Q: What does Boltzmann equation in PET-MAD, on a structure that the potential relaxed and DFT didn't give for SrHfAs2 in R-3m (temperature: 300, grain: 50)?
A: The mean lattice thermal conductivity in grains of 50 nm at 300 K by the Boltzmann equation in a learned potential is 2.95 W/(m K).

Q: What does Boltzmann equation in PET-MAD, on a structure that the potential relaxed and DFT didn't give for SrAl₂As₂ in P6₃/mmc (temperature: 300, grain: 50)?
A: The mean lattice thermal conductivity in grains of 50 nm at 300 K by the Boltzmann equation in a learned potential is 5.51 W/(m K).